First-principles data

hybrid DFT (HSE06) predicts that Pb3STeSe (Cmcm) (remark: doubtful: the cell and its end members may not have kept one structure) has a mixing enthalpy with respect to I4/mmm Pb3SSe2 and I4/mmm Pb3STe2 of 15.07 meV per atom.